First-principles data

HfZrCu3 (Cmcm) | r2SCAN+SOC | energy of formation: -0.13 eV/atom
ZrPdAs (P31m), Ti at the Zr position, sublattice concentration 1/9 | r2SCAN+SOC (remark: doubtful: it includes the strain energy of another functional's geometry) | substitution energy: 0.68 eV
GeP (P-3m1), freestanding sheet, 1L | LDA | electron affinity: 4.73 eV
GaAlSb2 (Pca21), Cd substituting for Ga, 1 in 8 | HSE06 | calculated gap between filled and empty levels: 0.000 eV